Simulation summary

compound & space group & system & method & result \\
\hline
orthorhombic HfBaSe$_{3}$ (010) & Cmcm & 10.7-Å-thick slab & HISS+SOC & theoretical band-gap energy 1.4 eV \\
Sn3Ge5Se2Te6 & Cm & neutral Se-on-Sn antisite (site 1 of 3), 48-atom cell, from the pure elements & r2SCAN meta-GGA & formation energy E$_{f}$ 1.3 eV \\